compound & space group & system & method & remark & result & experimental value \\
\hline
cubic perovskite CaHfO₃ & - & - & PW91 & doubtful: it includes the strain energy of another functional's geometry & ΔH_f -3.2 eV atom⁻¹ & CaHfO3 (Pnma): formation enthalpy -3.687 eV/atom (298 K) \\
orthorhombic MnCu₃ & Cmmm & - & SevenNet-0 (machine-learned potential) & not the ground state & bulk modulus K 75 GPa & - \\
trigonal Cu₂AlGaO₄ & P3̄m1 & (0001) biaxial strain, ε_∥ = -3%, ε_⊥ = 0 & TPSS & - & computed E_g^dir 2.320 eV & - \\
trigonal ordered GaTe₀.₅Se₀.₅ & P3m1 & - & r2SCAN+D3(BJ) & - & average electron effective mass 0.14 mₑ & - \\
tetragonal CeCu₂Ge₂ & I4/mmm & - & LDA & - & computed E_gap 0.0 eV & band gap 0 eV (a metal, no gap) \\
monoclinic IrPtNi₆Si₈ & Pm & - & vdW-DF-cx & doubtful: it includes the strain energy of another functional's geometry & ΔH_f -0.6 eV atom⁻¹ & - \\
tetragonal ordered Sc₀.₈In₀.₂N & I4/m & -1.6% (100) biaxial strain & PET-OMat-S+D3(BJ) (machine-learned potential) & - & energy difference ΔE with respect to the unstrained lattice 8.204 meV atom⁻¹; mean in-plane stress (negative in compression) -7.340 GPa & - \\
rhombohedral CeC₃O₆H₃ & R3m & (0001) biaxial strain, ε_∥ = +2%, ε_⊥ = 0 & PBEsol & - & near-E_F spin polarization 93.59 %; maximum spin magnetic moment on a single atom 0.966 μB; energy difference ΔE with respect to the unstrained lattice 3.712 meV atom⁻¹; mean in-plane stress (negative in compression) 3.386 GPa & - \\
rhombohedral Bi₃SbTe₆ & R3m & +1% (001) biaxial strain & PBE+D3 & doubtful: the gap is so narrow that the bands may be crossed or inverted & computed E_g^dir 0.141 eV & - \\
trigonal In₂GaAsSb₂ & P3m1 & - & RPBE & - & volume 33 Å3/atom & - \\
LaYO3 & P3m1 & - & PBE & doubtful & mean distance to the closest neighbouring atom 2.333 Å; average of the 4 shortest interatomic distances from the Y site 2.241 Å & - \\
orthorhombic ordered MnGa₀.₇₅Al₀.₂₅ & Pmmm & lattice fixed to that of Ti₄Ga₃Al & RPBE & - & N(E) within ~0.2 eV of E_F 0.799 states/eV per atom; near-E_F spin polarization -27.49 %; maximum spin magnetic moment on a single atom 3.366 μB & - \\
tetragonal InAgHf₂O₆ & I4̄2m & - & rSCAN & doubtful: it includes the strain energy of another functional's geometry & ΔH_f -2.7 eV atom⁻¹ & - \\
cubic Hf₃TaC₄ & Pm3̄m & - & MACE-MPA-0 (machine-learned potential) & - & volume 12 Å3/atom & - \\
WMo2N3 & C2/m & C2/m order with 50% unlike pairs & PBE & - & computed E_gap 0.0 eV & - \\
monoclinic HfZrTi₂Ir₄Si₄ & Pm & applied [100]–[010] shear of +4.5% & PBE & - & mean distance to the closest neighbouring atom 2.509 Å; minimum first-shell coordination distance d_min of Ir 2.393 Å; longest Ir–X distance (X = first-shell neighbor) 2.522 Å & - \\